Task: estimate the r2SCAN meta-GGA result for ScPd4In (C2/m).
Answer: ω_p 4.62 eV, Fermi velocity v_F (rms) 6.24 ×10⁵ m/s, ρ_0λ product 15.0 ×10⁻¹⁶ Ω m², lowest Drude plasma frequency 4.32 eV, Drude plasma energy (maximum over directions) 5.10 eV and resistivity scaling figure of merit ρλ for the best axis 12.3 ×10⁻¹⁶ Ω m²

Task: estimate the r2SCAN meta-GGA result for Ba7Pt5 (C2/m).
Answer: ω_p 2.37 eV, Fermi velocity v_F (rms) 4.00 ×10⁵ m/s, ρ_0λ product 36.6 ×10⁻¹⁶ Ω m², lowest Drude plasma frequency 2.01 eV, Drude plasma energy (maximum over directions) 2.67 eV and resistivity scaling figure of merit ρλ for the best axis 30.9 ×10⁻¹⁶ Ω m²

Q: What does r2SCAN+rVV10 give for BaCa2CdBr8 (P2/m)?
A: The V/N is 34 A^3/atom.

Task: estimate the r2SCAN meta-GGA result for GdYO2Te (I4mm).
Answer: m_h (∥ ab) 0.39 mₑ and m_h* (∥ c) 6.1 mₑ